Simulation summary

[rSCAN] Hf2NbGa (P4/mmm, tetragonal): cell volume per atom = 19 Å³/atom
[HSE06 hybrid DFT] K2LaBiS4 (P2/m, monoclinic): heat of formation = -1.5 eV per atom
[GFN1-xTB (tight binding)] SnSi2Ge3 (Cm), +2% biaxial strain in the (001) plane: lowest zone-center optical phonon frequency (negative if imaginary) = 56.02 cm-1
[DFT (PBEsol)] AgAuCuNbTe4 (P222): mh* (harmonic average over directions) = 0.373 m_0, isotropic shear modulus μ (Hill approximation) = 17.04 GPa, VRH Young's modulus = 42.95 GPa, polycrystalline Poisson's ratio ν (Hill average) = 0.260, polycrystalline P-wave velocity = 2.724 km/s
[DFT (PBEsol)] Li2CdSnTe2Se2 (Fmm2): isotropic shear modulus μ (Hill approximation) = 11.29 GPa, VRH Young's modulus = 30.11 GPa, highest Γ-point phonon frequency of the simulation cell = 371.7 cm-1, enthalpy of mixing ΔH_mix from the I-42m end members Li2CdSnTe4 and Li2CdSnSe4 = 9.504 meV per atom, polycrystalline Poisson's ratio ν (Hill average) = 0.333, polycrystalline P-wave velocity = 3.068 km/s
[HSE06 hybrid DFT] HgZn2SeTe2 (Imm2), +1% uniaxial strain along [010]: unit-cell parameter a = 4.330 Å, lattice constant b = 4.398 Å, unit-cell parameter c = 18.36 Å, density = 6.321 g cm⁻³, mean nearest-neighbour (NN) spacing = 2.620 Å, smallest first-neighbour distance of mercury = 2.692 Å
[r2SCAN meta-GGA] Ca2VAsO7 (Cm), +1% uniaxial strain along [100], other dimensions held: E_strain = 0.693 meV per atom, uniaxial stress σ (positive in tension) = 1.519 GPa
[evGW0@r2SCAN] LiIrS2 (P3m1, trigonal): calculated E_gap = 2.2 eV
[DFT (PBEsol)] AgZnIn (F-43m) (remark: without LO-TO splitting): ω_max(Γ) = 155 cm-1
[DSH] Mg2CdZnS4 (P-42m, tetragonal): calculated smallest direct gap = 4.197 eV
[r2SCAN meta-GGA] LaAg2GeSi (I4mm, tetragonal), +2.4% biaxial strain parallel to (001): unit-cell parameter a = 4.440 Å, unit-cell parameter c = 10.58 Å, density = 7.248 g cm⁻³, mean nearest-neighbour (NN) spacing = 2.666 Å, smallest first-neighbour distance of germanium = 2.391 Å, d_max from Ge to its first coordination shell = 2.702 Å
[DFT-LDA] Ca4SbTe2Cl (I4/mmm, tetragonal) (remark: doubtful): CBM effective mass = 0.35 m_0
[TPSS] GaAl2BAs4 (P3m1, trigonal): cell volume per atom = 21 Å³/atom
[PET-OMat-S+D3(BJ) (machine-learned potential)] tellurobismuthite (bismuth telluride), -1.2% uniaxial strain parallel to [1-100]: lowest zone-center optical phonon frequency (negative if imaginary) = 37.41 cm-1
[DFT (PBEsol)] Mg4ZnS4Se (R3m): lowest zone-center optical phonon frequency (negative if imaginary) = 38.96 cm-1, mean electronic dielectric constant ε∞ = 4.691, n∞ (orientational average) = 2.166, linear birefringence (e-ray index minus o-ray index) = -0.053
[MACE-MPA-0 (machine-learned potential)] Ti2NbFe2Pd (I4/mmm, tetragonal): heat of formation = -0.3 eV per atom
[r2SCAN50] In3PAsBi (Imm2): calculated E_gap = 1.6 eV
[rev-vdW-DF2] VRuCoSi3 (R3m): calculated E_gap = 0.0 eV
[r2SCAN meta-GGA] AgAuSn2 (P4/mmm, tetragonal), constrained to the AgInSn2 lattice: mean nearest-neighbour (NN) spacing = 3.157 Å, average distance from the Au site to its 12 nearest neighbors = 3.174 Å
[MS0] AlInTe2 (I222, orthorhombic) (remark: doubtful: the cell and its end members may not have kept one structure): enthalpy of mixing ΔH_mix from the I4/mcm end members InTe and AlTe = 11.63 meV per atom
[DFT (PBEsol)] ZrSn5O3 (P31m, trigonal): cell volume per atom = 22 Å³/atom
[HSE06 hybrid DFT] MoTi3CN (Amm2, orthorhombic): lowest zone-center optical phonon frequency (negative if imaginary) = 36.73 cm-1
[revTPSS] Hf2NS (P63/mmc, hexagonal): heat of formation = -1.6 eV per atom
[rVV10] Al3GaTe2SeS (Cm, monoclinic): cell volume per atom = 28 Å³/atom